Computed values

[HSE06] PdNi2B (Cmcm), (001) surface, 6.6 Å film (remark: doubtful: it includes the strain energy of another functional's geometry): E_surf = 1.91 J/m^2
[r²SCAN] (010) Ag2CdSiSSe3 surface (Cm, No. 8), thickness t = 8.2 Å: ionization potential (IP) = 5.99 eV
[PET-OMat-S (machine-learned potential)] RhCoP (P4/nmm, No. 129) (remark: without LO-TO splitting): highest Γ-point phonon frequency = 466 cm-1
[r²SCAN] (110) Nb2Mo2CN3 surface (P2/m, No. 10), thickness t = 12.7 Å: E_surf = 2.47 J/m^2
[HISS] ordered Ba0.5Ca0.5SnO3 (Pmn21, No. 31): theoretical widest DOS gap near the Fermi level E_F = 4.414 eV, theoretical energy of the lowest unoccupied state relative to the highest occupied state = 4.414 eV
[HSE06] Hf3Se2, neutral Hf vacancy (8-fold site) in a sheet, 20-atom cell: theoretical energy of the lowest unoccupied state relative to the highest occupied state = 0.000 eV
[BLYP] La2RuN3 (Immm), neutral N vacancy (next to 2 Ru), 30-atom cell: density of states within about 0.4 eV of the Fermi energy = 0.559 states/eV per atom
[PBEsol] Ta2NbIn2S6 (C2), Cl substituting for S, 1 in 18: substitution energy = 0.07 eV
[HSE06] FeCoPt2Ni3 (P2/m): theoretical bandgap energy = 0.00 eV
[HISS+SOC] BaBiS2F (P4/nmm), (100) surface, 4.2 Å film (remark: doubtful: it includes the strain energy of another functional's geometry): E_surf = 0.24 J/m^2
[r²SCAN] TiMoAuAl (Pmmm, No. 47): cell parameter a = 3.423 Å, lattice parameter b = 4.108 Å, c = 4.429 Å
[MACE-MPA-0 (machine-learned potential)] PdIn4 (P4/nbm, No. 125): ΔH_f = -0.22 eV per atom